First-principles data

amorphous In-Zn mixed oxide with a molar In-to-Zn ratio of 1:2, In atom (with a share of the trapped electrons; neighbours O at 2.15, 2.21, 2.24 and 2.62 Å; nearest metal Zn at 2.62 Å; 3.01 Å from the defect) at interstitial H (charge -1; as a hydroxyl; nearest metals Zn at 2.3 Å, Zn at 2.6 Å, Zn at 2.6 Å, Zn at 2.6 Å and Zn at 2.7 Å) by LAK on r2SCAN geometries (remark: such values missed their lab check, which had only other elements; a learned potential made the glass; it may ionize in a larger cell; metals trap two of the electrons, and in HSE06 such forms are almost never as stable as charge +1) -> quadrupole coupling C_Q of ¹¹⁵In -252 MHz, field-gradient asymmetry η 0.57
gaseous SeO, name: selenium monoxide by ωB97M-V//ωB97X-D3(BJ) -> Se 4p share of the orbital emptied by vertical ionization 66 %, O 2p share of the orbital emptied by vertical ionization 32 %, root-mean-square radius of the orbital emptied by vertical ionization 1.4 Å
SrPdSn3 [I4mm], r2SCAN structure by PBEsol + Boltzmann transport with a constant relaxation time (remark: the same calculation in r2SCAN missed its lab check on Hall coefficients for a constant mean free path; a component's sign depends on the scattering that is assumed) -> ordinary weak-field Hall coefficient at 295 K (negative if electron-like) (field along a) 2.69 ×10⁻¹⁰ m³/C, ordinary weak-field Hall coefficient at 295 K (negative if electron-like) (field along c) 5.09 ×10⁻¹⁰ m³/C, ordinary weak-field Hall coefficient at 295 K (negative if electron-like) (averaged over directions) 3.49 ×10⁻¹⁰ m³/C
isolated ZnO(10-10) slab of 4 cation planes built from the P6_3mc wurtzite phase, clean slab by one-shot HSE06 on r2SCAN+rVV10 orbitals and geometries (remark: not checked against measurements; the k-mesh can miss a band edge) -> ionisation energy (mean of both faces) 7.00 eV, electron affinity (mean of both faces) 4.42 eV, theoretical band gap (counting any surface states) 2.6 eV